Calculated properties

A Hf–Si defect pair (Hf_Al–Si_Al) in aluminum nitride (charge +1, spin 1/2, about C1 symmetry, nucleus: Al with 4 N at 1.86 to 1.94 Å, 2.94 Å from the atom with the most spin) was studied in PBEsol on HSE06 geometries (remark: sensitive to the k-mesh; the isotropic part lacks core polarization), where its ²⁷Al Fermi contact coupling A_iso equals -0.14 MHz and its ²⁷Al dipolar hyperfine coupling b (A∥ = a_iso + 2b) equals 3.00 MHz.
TiBr4 adsorbed on Si-terminated C54-TiSi2(111) precovered with 3.7 N(CH3)2 per nm² (1.36 nm² cell) was studied in RPBE//rev-vdW-DF2 (remark: the same calculation in rev-vdW-DF2 missed its lab check on clean surfaces; an adsorbed state may be short-lived; it binds differently on the clean surface), where its coverage-induced change in adsorption energy from the clean surface (positive if weaker) equals -0.53 eV.
Within PBEsol on HSE06 geometries, a Ca–Ca defect pair (Ca_Ga–Ca_Ga) in gallium nitride (charge -1, spin 1/2, about Cs symmetry, nucleus: Ga with 4 N at 1.94 to 1.95 Å, 4.49 Å from the atom with the most spin, mean of 2 alike) (remark: the isotropic part lacks core polarization) is found to have an A_iso(⁶⁹Ga) of -4.84 MHz and a b(⁶⁹Ga) (axial hf term, A∥ = a + 2b) of 0.40 MHz.
A Ga atom (neighbours O at 1.82, 1.86 and 2.00 Å; nearest metal Zn at 2.55 Å; 1.9 Å from the defect) with the most spin in its sphere at an O vacancy holding one H (charge 0; as H on metal; the missing O was bonded to 1 In, 1 Ga and 2 Zn; nearest metals Zn at 1.9 Å, Ga at 1.9 Å, Zn at 2.4 Å, In at 2.4 Å and Ga at 2.6 Å) in amorphous 3:2:1 indium-gallium-zinc oxide was studied in DFT (r2SCAN) (remark: not checked against measurements; a learned potential made the glass; this method's Ga and In couplings were 30 to 70% too small in two measured radicals; the isotropic part lacks core polarization; this form is never the stable one in HSE06), where its isotropic hyperfine coupling a_iso of gallium-69 equals 1847 MHz, its ⁶⁹Ga hyperfine tensor principal component with the smallest absolute value equals 1768 MHz, its gallium-69 principal hyperfine parameter A of intermediate magnitude equals 1772 MHz and its ⁶⁹Ga hyperfine tensor eigenvalue of greatest magnitude equals 2001 MHz.
Within hybrid DFT (HSE06), S incorporated on the O sublattice (S_O) in α-aluminum oxide (charge +1, spin 1/2, about C2 symmetry, nucleus: O with 4 Al at 1.84 to 2.06 Å, 2.74 Å from the atom with the most spin, mean of 2 alike) (remark: this charge is never the stable one) is found to have a ¹⁷O hyperfine coupling (Axx + Ayy + Azz)/3 of -3.24 MHz, a ¹⁷O dipolar hyperfine coupling T (A∥ = a_iso + 2T) of -2.33 MHz, a ¹⁷O NQCC of 2.50 MHz, a quadrupolar asymmetry parameter ηQ of 0.50, a spin density integrated over the atom's Voronoi cell of 0.011 electrons and an integrated p spin density inside the atomic PAW sphere of 0.009 electrons.
the reaction Si3H8* → SiH3SiHSiH3* + H* on Si-terminated PtSi(011) (axes b < a < c) precovered with 3.8 CH2CHCH2 per nm² (1.58 nm² surface supercell) was studied in RPBE//rev-vdW-DF2 (remark: the reactant is unbound in this method, so this means little), where its activation barrier relative to the adsorbed reactant equals 2.10 eV.
the reaction H2O* + I* → HI* + OH* on Si/Ti-terminated Ti5Si3(0001) was studied in r2SCAN+rVV10//rev-vdW-DF2 (remark: the same calculation in rev-vdW-DF2 missed its lab check; run without spin, with rev-vdW-DF2's change with spin added; the program warned about an electronic state; only an estimate, as no saddle converged), where its activation barrier with respect to the separately adsorbed reactants equals 1.57 eV.
Within PBEsol ΔSCF on r2SCAN+rVV10 geometries, a surface Hf atom (bonded to 6 O, and to N of the adsorbate; 1.9 Å below the adsorbate-free surface's top heavy atom) beside the adsorbed product of the step O-H* + Zr(NMe2)4 → O-Zr(NMe2)3* + HNMe2 on hydroxylated m-HfO2(-111) with 2.3 terminal OH, 2.3 bridging OH and 2.3 H2O per nm² (areal coverage of 0.76 per square nanometer) (remark: its lab check passed, but had no case like this; its calibration, in a metal, may not carry over; the product may have lower forms; less sure for a transition metal in a compound) is found to have an EB(Hf 4f7/2) (adsorbate-free surface E_vac = 0, calibrated to one experimental line) of 20.74 eV.
Within HSE06 on r2SCAN+rVV10 geometries, wurtzite GaN co-doped with Li (8.33% of cation sites) and Hf (16.7% of cation sites) (no applied stress, one SQS realization with cell contents Ga36Hf8Li4N48) (remark: this method missed its lab check) is found to have a calculated band gap (counting any defect levels) of 2.37 eV.
diffusion of the pair of substitutional Mn and a vacancy on Si sites in bulk tetragonal MoSi2 was studied in DFT-PBEsol (remark: the same calculation in r2SCAN missed its lab check), where its diffusion barrier equals 0.70 eV.
An ordered monolayer of the alcohol C12H26O (R-OH → RO* + ½ H2, R = dodecyl) on bare Rh(111) (4.02 molecules per nm², 1 per cell) was studied in r2SCAN+rVV10 on rev-vdW-DF2 geometries (remark: not checked against measurements), where its energy change per molecule on reaction of the gas with the uncoated surface (negative if energy is released) equals -1.46 eV and its work function of the unfunctionalized surface equals 5.24 eV.
A Mg–H defect pair (Mg_Al–H_i) in rhombohedral LAO (charge -2, C1 symmetry, local vibrational mode: the 3rd highest of 3) was studied in DFT (r2SCAN) (remark: may depend on the cell's size and k-points), where its harmonic wavenumber equals 1114 1/cm and its harmonic LVM frequency ω after D-for-H substitution at the defect equals 824 1/cm.
Within HSE06 on r2SCAN+rVV10 geometries, zinc blende ZnO doped with 33.3% Mn on the cation sites (no applied stress, one SQS realization with cell contents Zn32Mn16O48) (remark: this method missed its lab check; an electronic state is unsure; a structure has almost no gap, so the k-mesh may be too coarse) is found to have a calculated band gap (counting any defect levels) of 0.94 eV.
Within LAK on r2SCAN geometries, an In atom (bonded to 5 O; 3.19 Å from the defect) at an O vacancy holding one H (charge +1; as H on metal; the missing O was bonded to 2 In and 1 Ga; nearest metals In at 1.8 Å, In at 2.2 Å, Ga at 2.8 Å, In at 3.2 Å and In at 3.6 Å) in amorphous In-Ga-Zn oxide (In:Ga:Zn = 10:1:1) (remark: such values missed their lab check, which had only other elements; a learned potential made the glass) is found to have a C_Q(¹¹⁵In) of -290 MHz.
Within PBEsol on r2SCAN geometries, vacancy-mediated migration of Ga in Ti2AlN (space group #194) (occupying the Al lattice site, associated with a missing Al atom) (remark: not checked against measurements; activation energies built on it missed their lab check) is found to have a migration barrier within the (001) plane of 0.76 eV and an E_saddle,max (solute hops) − E_min (solute–vacancy pair) of 0.67 eV.
One He atom in In2O3 in the amorphous state (at one cell's bottleneck, in a ring of 3 In and 3 O atoms, centred 1.82 Å from the nearest atom of the undisturbed glass, closest contact He to O 2.03 Å) was studied in rev-vdW-DF2 on r2SCAN+rVV10 geometries (remark: not checked against measurements; a learned potential made the glass), where its permeation energy barrier ΔE_perm (top of the easiest pathway through the glass, with the free gas as zero) equals 1.91 eV and its Ea for diffusion (highest transition state on the easiest route through the glass vs. the most stable site) equals 1.80 eV.
Al on Mg's site next to Ti on Mg's site in MgO (space group Fm-3m) (charge +1, spin 1, about C2v symmetry, nucleus: Ti with 6 O at 2.14 to 2.17 Å, part of the defect and with the most spin) was studied in PBEsol on HSE06 geometries (remark: not checked against measurements), where its quadrupole coupling constant eQV_zz/h for titanium-47 equals -33.3 MHz.
An O atom (bonded to 2 In and 1 Zn; 2.98 Å from the defect) at an O vacancy with one H 3.5 Å away (charge -1; as H on metal; the missing O was bonded to 1 In and 3 Zn; the metals nearest to the vacant site are In at 1.6 Å, In at 1.8 Å, Zn at 2.0 Å, Zn at 3.6 Å and In at 3.9 Å) in amorphous InGaZnO4 generated with a cooling rate of 270 K/ps was studied in DFT (r2SCAN) (remark: not checked against measurements; a learned potential made the glass; metals trap two of the electrons, and in HSE06 such forms are almost never as stable as charge +1; includes a lasting rearrangement of the glass; without the cell's charged background, about 0.2 eV higher per unit of positive charge; with the core hole its sign may differ), where its O 1s XPS binding energy shift (initial-state approximation) referenced to the mean of all O sites in the defect-free film equals -0.35 eV and its initial-state O 1s core-level shift (CLS) from the same atom's binding energy in the pristine structure equals -0.02 eV.
Within PBE0-D3(BJ)//ωB97X-D3(BJ), the gas-phase oxidative addition Ru(acac)2(CO) + CH3CH2I → Ru(C2H5)(acac)2I(CO) (acac: acetylacetonate) (remark: the same calculation in ωB97M-V missed its lab check on activation energies; part of the path wasn't followed, so the barrier may be higher; backside and radical paths weren't searched) is found to have an enthalpy of activation at 298 K (singlet pathway, from separated reactants) of 88.5 kJ mol⁻¹.
Within ωB97M-V/SMD//B3LYP-D4, HF-induced splitting of SiF3-OSiF3 (SiO2 model cluster) at its Si–O bond with H3O⁺ as co-reactant under aqueous conditions (extra explicit H2O: 3, etchant: 1 mol/L, preassociated, mechanism: associative) (remark: this method missed its lab check) is found to have a gas-phase electronic energy term in the Gibbs free energy barrier ΔG‡ at 25 °C of 141.5 kJ mol⁻¹, a continuum solvation contribution to ΔG‡ at 25 °C of -193.6 kJ mol⁻¹, a ΔZPVE term in ΔG‡ (25 °C) of 17.0 kJ mol⁻¹, a thermal enthalpy contribution to the Gibbs free energy of activation at 25 °C of -4.1 kJ mol⁻¹ and a −TΔS‡ at 25 °C of 69.1 kJ mol⁻¹.
Within r2SCAN+rVV10, the reaction Ta-O + HBr → Ta-Br + H-O of one molecule with one Ta-O bond in Ta2O5 in the amorphous state (one site chosen for a low-lying transition state, bond length 2.01 Å, 5 O on the attacked Ta, 3 Ta on the leaving O at 100° and 141° to the bond, molecule alongside prior to reaction) (remark: a learned potential made the glass) is found to have a Bader charge on the attacked Ta atom of 2.91 e, a partial charge (Bader) on the leaving O of -1.27 e, an atoms-in-molecules (AIM) net charge of the molecule's bromine of -0.15 e and a net Bader charge on the transferring H of 0.22 e.
Within PBEsol (partly with r2SCAN force constants) + T-matrix and Boltzmann transport, K incorporated on the Si sublattice (K_Si) in β-silicon nitride (charge state -3, off-site K (interstitial–vacancy-like), free-carrier scattering neglected, directionally averaged) (remark: the same calculation in r2SCAN missed its lab check on dopants that give free carriers; the defect's scattering is probably a little low; this method makes the pure crystal's conductivity far too high; rough, as a distortion around the defect is nearly unstable) is found to have a lattice heat conductivity for 1 × 10¹⁷ defects per cubic centimetre at room temperature of 162 W/(m K), a κph (T = 300 K, n_def = 1 × 10¹⁸ cm⁻³) of 159 W/(m K), a κL at room temperature with 1 × 10¹⁹ defects/cm³ of 131 W/(m K) and a 300 K lattice thermal conductivity at a defect density of 1E20 cm-3 of 63.3 W/(m K).
thermal ALD of NiSi on Ni/Si-terminated NiSi(010) (axes b < a < c) from NiCp(NO), then SiHCl3, then H2 (doses: 10 Pa for 2 s then 100 Pa for 10 s then 100 Pa for 10 s, with 5 s purges) was studied in a mean-field microkinetic model on rev-vdW-DF2 (worse than guessing on published processes) (remark: this model missed its lab check; growth from the precursor alone may be false; the model has no sink for the precursor's carbon, so any that stays limits growth; some by-products' volatility is assumed; saturation is unsure, as dense layers rebuild the surface; no growth of NiSi, with solid Si3N4 favoured; that may be false, as this functional puts deposition too far uphill), where its net growth per cycle (GPC) of Ni at 100 °C equals 0.00 atoms/nm² and its net growth per cycle (GPC) of Si at 100 °C equals 0.00 atoms/nm².
Within HSE06-D3(BJ)//r2SCAN+rVV10, the ligand transfer F* + SiCl(CH3)3 → Cl* + SiF(CH3)3, which hands Cl to a top Ga atom (originally bonded to 3 F and 2 O) on fluorinated β-Ga2O3 (010) surface with an F coverage of 11.6 nm⁻² (surface unit cell of 1.37 nm²) (remark: not checked against measurements; the surface is metastable, as it has a lower form) is found to have an energy of the most stable bound state found, relative to the separated reactants of -1.92 eV and a ΔE from the most strongly bound state found to the isolated products of 1.09 eV.